Simulation summary

| compound | space group | case | functional | remark | surface energy γ [J/m^2] | observed |
|---|---|---|---|---|---|---|
| monoclinic Sn₂Ge₃Se₄Te | Cm | (010) surface plane, thickness t = 6.1 Å | DFT (PBEsol) | - | 0.42 | - |
| Sr8RhAu2 | C2/m | (110) surface, 7.6 Å film | r²SCAN+SOC | - | 0.49 | - |
| BaLaNO | R3m | (11-20) surface, 5.7 Å film | hybrid DFT (HSE06) | - | 1.10 | - |
| orthorhombic Al₂O₃ | Cmc2₁ | (100) surface plane, thickness t = 9.7 Å | optB88-vdW | doubtful: it includes the strain energy of another functional's geometry | 2.23 | Al2O3 (phase not stated): mean surface energy = 0.905 J/m² (face) |
| PdAu3Al | C2/m | (110) surface, 11.4 Å film | SevenNet-0 (machine-learned potential) | - | 0.96 | - |
| ZnTa2O6 | P42/mnm | (100) surface, 7.1 Å film | hybrid DFT (HSE06) | - | 0.97 | - |
| rhombohedral Cr₂Ti₂C₃ | R-3m | (10-11) surface plane, thickness t = 12.7 Å | MACE-MPA-0 (machine-learned potential) | - | 3.07 | - |
| monoclinic CdNa₆Ge₂ | C2/m | (010) surface plane, thickness t = 5.2 Å | PET-OMat-S (machine-learned potential) | - | 0.26 | - |
| orthorhombic Ag₃W₅ | Immm | (100) surface plane, thickness t = 8.3 Å | rev-vdW-DF2 | doubtful: it includes the strain energy of another functional's geometry | 2.70 | - |
| hexagonal SnMn₃ | P6₃/mmc | (10-10) surface plane, thickness t = 13.9 Å | DFT (PBEsol) | doubtful | 1.29 | - |
| cubic GaInAgLa | F-43m | (110) surface plane, thickness t = 5.0 Å | hybrid DFT (HSE06) | doubtful: it includes the strain energy of another functional's geometry | 0.75 | - |
| orthorhombic CoPS | Pmn2₁ | (100) surface plane, thickness t = 13.4 Å | HISS | doubtful: it includes the strain energy of another functional's geometry | 1.89 | - |
| rhombohedral Zn₂Au₄YMg | R-3m | (11-20) surface plane, thickness t = 4.5 Å | MACE-MPA-0 (machine-learned potential) | - | 0.77 | - |
| Cr2AlC | R-3m | (11-20) surface, 8.4 Å film | PET-OMat-S (machine-learned potential) | - | 2.49 | - |
| SnGeSeTe | R3m | (11-20) surface, 10.5 Å film | MACE-MPA-0 (machine-learned potential) | - | 0.28 | - |
| Li4SeO5 | C2/c | (001) surface, 3.9 Å film | SevenNet-l3i5 (machine-learned potential) | - | 0.65 | - |
| Hf5Ru4Ni | P4/mmm | (101) surface, 12.5 Å film | hybrid DFT (HSE06) | doubtful: it includes the strain energy of another functional's geometry | 2.76 | - |
| orthorhombic Cu₂TlCsCl₄ | I222 | (010) surface plane, thickness t = 4.0 Å | DFT (r2SCAN) | - | 0.15 | - |
| tetragonal ZnZrHfMg | P4mm | (110) surface plane, thickness t = 10.9 Å | PET-OMat-S (machine-learned potential) | - | 1.34 | - |
| rutile VO₂ | P4₂/mnm | (110) surface plane, thickness t = 12.8 Å | DFT (PBEsol) | - | 0.39 | - |
| hexagonal SnNi₂Zr | P6₃/mmc | (10-10) surface plane, thickness t = 7.3 Å | DFT (r2SCAN) | - | 2.19 | - |
| tetragonal Zn₄PtHf₅ | P4/mmm | (101) surface plane, thickness t = 9.7 Å | PET-OMat-S (machine-learned potential) | - | 1.62 | - |
| cubic PuSb | Fm-3m | (001) surface plane, thickness t = 9.2 Å | DFT (PBEsol) | - | 0.75 | - |
| cubic CuAgYLa | F-43m | (110) surface plane, thickness t = 10.2 Å | PET-OMAD-S (machine-learned potential) | - | 0.79 | - |